an unsupported 6-cation-layer (100) slab cleaved from ferroelectric o-HfO2 (Pca21) (polar axis c, 1×2 cell, bare, doped with 1 Ta for Hf and 1 N for O per 51 Å² cell, dopants in the outermost cation layer) was studied in r2SCAN+rVV10 (remark: this method missed its lab check; the doped film is only metastable with the dopants in the middle), where its Ta dopant segregation energy from the center of the film (negative favors segregation) equals -0.753 eV per Ta.